First-principles data

The band of the O-H stretch of hydrogen-bonded OH bonded to Si (the higher in wavenumber of 2 such; one mode per cell) at the reacting site before the step Ge-O-H* + HfCl4 → Ge-O-HfCl3* + HCl (earlier: GeCl4 binds at O-H and loses Cl as HCl, then H2O replaces the grafted group's Cl with OH, releasing HCl (three times)) on (101) surface of α-cristobalite SiO2 with 4.9 Q³ silanols/nm² (simulation cell of 1.6 nm²) was studied in rev-vdW-DF2 (remark: not checked against measurements), where its I_IR per cell (E ⊥ surface) equals 170 km/mol.

Within rev-vdW-DF2, the band of the symmetric C-H stretch of CH3 bonded to C (6 modes per cell) at the reacting site after the step N-H* + Mo(NtBu)2(NMe2)2 → N-Mo(NtBu)2(NMe2)* + HNMe2 on β-Si3N4(0001) functionalized with NH2 at 6.0/nm² and NH at 6.0/nm² (simulation cell of 1.5 nm²) (remark: not checked against measurements; the product may have lower forms) is found to have an I_IR per cell (E ⊥ surface) of 39 km/mol.

Within r²SCAN+rVV10, the band of the antisymmetric As-H stretch of AsH2 bonded to Si (one mode per cell) at the reacting site after the step AsH3(g) → AsH2* + H* (at an adatom and the nearest rest atom (bare Si and bare Si)) on clean silicon (111)-2×2 with adatoms (simulation cell of 1.5 nm²) (remark: not checked against measurements; the product may have lower forms) is found to have an I_IR per cell (E ⊥ surface) of 0.0 km/mol.